With r²SCAN, we obtain for monoclinic HgMoO4 in C2/c, No. 15 ((100) biaxial strain, ε = +1.2%) a strain component in the direction normal to (100) of -0.850 %. Calculations on ε-Bi2O3 in Pccn, No. 56 ((100) biaxial strain, ε = -1.5%) with r²SCAN yield a strain component in the direction normal to (100) of 1.823 %. Calculations on MgSe in P42/mnm (+0.8% biaxial strain in the (100) plane) with r²SCAN (remark: doubtful: two programs disagree under PBEsol) yield a strain component in the direction normal to (100) of -1.553 %. With r²SCAN, we obtain for triclinic In5GaAl2O12 in P1, No. 1 ((100) biaxial strain, ε = +1%) a strain component in the direction normal to (100) of -0.986 %.